In$_3$Ca$_7$N$_2$ (space group No. 65) / DFT (r2SCAN) (remark: metallic, and in good metals electrons carry most of the heat) / K/G: 1.42 / longitudinal wave speed c$_L$: 5.04 km/s / transverse sound velocity: 3.03 km/s / average sound velocity: 3.35 km/s / Debye temperature T$_D$: 343 K / minimal lattice thermal conductivity (k$_{min}$): 0.73 W/mK